crystal, space group, case, method, remark, result
tetragonal Mg9Se8I2, P-4m2, -, r²SCAN+rVV10, -, density ρ 3.43 g/cm^3; signed distance to the hull of all other phases (positive above) 33 meV per atom; cohesive energy 3.55 eV/atom
monoclinic Ge3Se2Br2, C2/c, -, r²SCAN+rVV10, -, density ρ 4.92 g/cm^3; signed distance to the hull of all other phases (positive above) 47 meV per atom; cohesive energy 3.27 eV/atom
BeCN2, Cm, -, "a calculation of effective masses (r²SCAN on HSE06's structure, without spin-orbit coupling)", -, direction-averaged hole mass 1.00 m_e; electron density-of-states effective mass 3.93 m_e; effective electron mass m_n* in the direction of lowest mass 0.63 m_e; energy separation to the next conduction band at the CBM 4.19 eV; density of states effective mass of holes m_dh 4.17 m_e; hole effective mass in the lightest direction 0.41 m_e
triclinic Mo2Tl2O7, P-1, -, r²SCAN+rVV10, -, density ρ 6.60 g/cm^3; signed distance to the hull of all other phases (positive above) -3 meV per atom; cohesive energy 5.19 eV/atom
Mg2RuH4, Cmcm, "temperature: 600, bands: hse06, doping: 20", "Boltzmann transport at a constant relaxation time (r²SCAN's bands fitted to HSE06's, with spin-orbit coupling)", -, "Seebeck coefficient at 600 K and a hole concentration of 10²⁰ cm⁻³ in the constant relaxation time approximation 138 μV/K; p-type conductivity mass at 600 K and a doping level of 10²⁰ cm⁻³ 0.55 m_e; complexity factor N_v*K* at a hole doping level of 10²⁰ cm⁻³ and T = 600 K 1.1; power factor S²σ at optimal hole doping at 600 K for a relaxation time of 10 fs 9.8 μW/(cm K²); p-type PF_max (best axis, 600 K, τ = 10 fs) 19.8 μW/(cm K²); p-type power factor anisotropy at 600 K (best-axis peak over worst-axis value at the same doping) 5.6"
rhombohedral Ge3Te2Br2, R-3m, -, r²SCAN+rVV10, -, formation enthalpy -0.22 eV/atom
trigonal SnMg2Cl6, P-31m, -, vdW-DF-cx, -, net spin moment 0.00 μB/atom
hexagonal BaNdO4B, P-62m, -, DFT-HSE06, 4f levels left out, theoretical band gap 4.90 eV
tetragonal Ta2SrK2O7, I4/mmm, -, DFT-r2SCAN, -, formation enthalpy -3.01 eV/atom
tetragonal ZnAgPS4, I-4, -, DFT-PBE, -, formation enthalpy -0.38 eV/atom
rhombohedral NbRbO3, R3m, -, DFT-HSE06, without LO-TO splitting, ω_max(Γ) 644 1/cm
tetragonal GaPt3, I4/mcm, -, DFT-r2SCAN, -, width of the hyperbolic energy window 0.00 eV; CIELAB chroma 1; CIELAB lightness 82; red–green coordinate a* -1; b* -1; lowest of the three principal plasma energies 3.75 eV
orthorhombic BeKAs, Pnma, -, "r²SCAN, on the structure from HSE06", -, ε_∞ (r2SCAN) 5.33
monoclinic NiLi2O3, C2/m, -, r²SCAN+U, -, net spin moment 0.00 μB/atom
triclinic SbPSO7, P1, -, "r²SCAN+rVV10, calibrated", -, ¹²¹Sb Mössbauer isomer shift -8.24 mm/s
monoclinic ZrBiSbS5, Cm, -, r²SCAN+rVV10, -, min. optical phonon freq. (Γ point) 18 1/cm; highest phonon frequency at Γ with the non-analytical term correction 348 1/cm